When the (11-20) surface of PbLaY3Ge3O13 (P63) is calculated with DFT-r2SCAN, the surface energy σ is 1.18 J/m2. When tetragonal K16Na2Ni9O18 (I4/mmm) is calculated with r²SCAN+U, the E_form is -1.28 eV per atom.